Formula	Case	Method	Remark	Arrhenius E<sub>a</sub> of the reaction from the adsorbed state at 250 °C [eV]	Base-10 logarithm of the unimolecular rate constant from the adsorbed state in s⁻¹ at 250 °C	log10 of the backward rate constant (s⁻¹) at 250 °C	log10 of the reaction probability per surface collision at 250 °C
amorphous SiO2 with 4.1 OH per nm²	reaction O-H* + HfCl4 → O-HfCl3* + HCl at a full inhibitor layer of butyltrihydroxysilane (bound by Si(nBu)(OH)3 + H* → SiC4H11O2* + H2O; 2.8 per nm²), less one molecule per cell,, 1.45 nm² cell, gas at 10 Pa	transition-state theory on ωB97M-V//r2SCAN+rVV10	not checked against measurements; one patch of a glass that a learned potential made; the slab has a lower form; the top may be a constrained point on the way into the layer; with estimated vibrations	0.68	6.6	8.5	0.0